Computed values

Q: What does HSE06@PBE give for SrCd₂As₂ (strontium cadmium arsenide) (P3̄m1, No. 164) (-0.8% strain applied along the [0001] axis)?
A: The calculated smallest direct gap is 0.811 eV.